When the (10$\bar{1}$0) facet of hexagonal Al$_6$MnSi$_2$ in No. 189 (17.7 Å thick layer) is calculated with DFT-PBEsol, the surface energy is 1.1 J/m².

When Hf substituting for Sn in NiAs-type PtSn in P63/mmc (1 in 16) is calculated with DFT-PBEsol, the substitution energy is -0.7 eV.

We ran DFT-r2SCAN on As incorporated on the Ge sublattice in trigonal In$_3$CoSc$_3$Ge$_2$ in No. 157 (site fraction 1/6) and found that its lattice constant a is 7.051 Å, its lattice constant c is 4.019 Å, its mean distance from the doped site to its 9 nearest neighbours is 2.893 Å and its change in volume per atom is 0.149 %.

When orthorhombic Zn$_3$Mg$_4$O$_7$ in No. 44 is calculated with DFT-HSE06, the formation energy is -2.2 eV per atom.

When the (010) facet of orthorhombic Zn$_3$CuAg$_2$ in No. 65 (12.6 Å thick layer) is calculated with HSE12, the work function is 4.6 eV.

When orthorhombic B$_5$P$_2$As$_2$Sb in No. 44 is calculated with DFT-r2SCAN, the lattice constant a is 3.373 Å, the lattice constant b is 3.375 Å and the lattice constant c is 23.99 Å.

When a neutral N-site vacancy (next to 2 Al and 3 Mg) in monoclinic AlInMg$_3$N$_4$ in No. 9 (36-site supercell, all Δμ = 0 relative to the elemental phases) is calculated with AM05 (remark: doubtful: it includes the strain energy of another functional's geometry), the formation energy is 4.5 eV.

When a free-standing 2D crystal of ScLuS$_2$Br$_2$ is calculated with DFT-HSE06, the calculated widest gap near the Fermi level is 3.417 eV and the calculated gap between filled and empty levels is 3.417 eV.

When a neutral Zn-site vacancy (site 8 of 8) in monoclinic Zn$_8$S$_3$Se$_4$Te in No. 6 (32-site supercell, all Δμ = 0 relative to the elemental phases) is calculated with PBEsol+D3(BJ) (remark: doubtful: it includes the strain energy of another functional's geometry), the formation energy is 2.9 eV.

We ran DFT-r2SCAN on the (101) facet of tetragonal WTaSi$_4$ in No. 123 (12.0 Å thick layer) and found that its surface energy is 2.3 J/m².

We ran DFT (LDA) on the (100) facet of tetragonal SnCs$_2$Br$_4$I$_2$ in No. 139 (11.9 Å thick layer) (remark: doubtful: it includes the strain energy of another functional's geometry) and found that its surface energy is 0.2 J/m².

When a free-standing 2D crystal of Hf$_3$S$_2$SeTe$_3$ is calculated with TASK, the calculated widest gap near the Fermi level is 0.739 eV and the calculated gap between filled and empty levels is 0.739 eV.

When the (100) surface of InBi3Te4 in I4/mmm (16.0 Å film) is calculated with BEEF-vdW, the work function is 4.1 eV.

We ran DFT (LDA) on the (0001) facet of trigonal Cu$_2$Ni in No. 164 (18.4 Å thick layer) (remark: doubtful: it includes the strain energy of another functional's geometry) and found that its surface energy is 1.9 J/m².

When tetragonal CrV$_3$ in No. 123 is calculated with DFT-r2SCAN, the lattice constant a is 2.927 Å, the lattice constant c is 5.935 Å, the density is 6.689 g/cm³, the mean distance to the nearest neighbour is 2.530 Å and the shortest distance between two atoms is 2.512 Å.

When orthorhombic InAlBa$_3$O$_6$ in No. 63 is calculated with MACE-MPA-0 (machine-learned potential), the shear modulus (Hill average) is 41.03 GPa, the Young's modulus (Hill average) is 107.5 GPa, the highest zone-centre vibration of the computed cell is 616.7 cm⁻¹, the energy of mixing from Ba3In2O6 and Ba3Al2O6 in the I4/mmm structure is -15.15 meV/atom, the Poisson's ratio (Hill average) is 0.310 and the longitudinal speed of sound in a polycrystal is 5.016 km/s.